Calculated properties

formula  space group  method  result
As4 K4 Sr2 Ti1  Cc  r²SCAN+rVV10  nearest-neighbour bond length d(Ti–As) 2.46 angstrom; nearest-neighbour bond length d(Sr–As) 3.13 angstrom; nearest-neighbour bond length d(K–As) 3.20 angstrom
Pd5PtBi2  Pbam  DFT-r2SCAN  nearest-neighbour bond length d(Pd–Bi) 2.89 angstrom; nearest-neighbour bond length d(Pd–Pt) 2.89 angstrom
Ag1 Cu1 Sc2  Fm-3m  DFT-r2SCAN  nearest-neighbour bond length d(Sc–Ag) 2.89 angstrom; nearest-neighbour bond length d(Sc–Cu) 2.89 angstrom
K2 O4 Sr1 Ti1  Pmn21  DFT-r2SCAN  nearest-neighbour bond length d(Ti–O) 1.80 angstrom; nearest-neighbour bond length d(Sr–O) 2.33 angstrom; nearest-neighbour bond length d(K–O) 2.52 angstrom
Br8 Mn1 Pb1 Sr2  P2/m  r²SCAN+U+rVV10  nearest-neighbour bond length d(Mn–Br) 2.71 angstrom; nearest-neighbour bond length d(Pb–Br) 2.98 angstrom; nearest-neighbour bond length d(Sr–Br) 3.00 angstrom
SrMnF6  R-3  r²SCAN+U  nearest-neighbour bond length d(Mn–F) 1.81 angstrom; nearest-neighbour bond length d(Sr–F) 2.45 angstrom
C32H34N4O6  P-1  r²SCAN+rVV10  nearest-neighbour bond length d(H–O) 1.01 angstrom; nearest-neighbour bond length d(C–H) 1.08 angstrom; nearest-neighbour bond length d(C–O) 1.22 angstrom; nearest-neighbour bond length d(C–N) 1.29 angstrom; C–C nearest-neighbor distance 1.38 angstrom
Cs2TlF4  I4/mmm  DFT-r2SCAN  nearest-neighbour bond length d(Tl–F) 2.34 angstrom; nearest-neighbour bond length d(Cs–F) 2.90 angstrom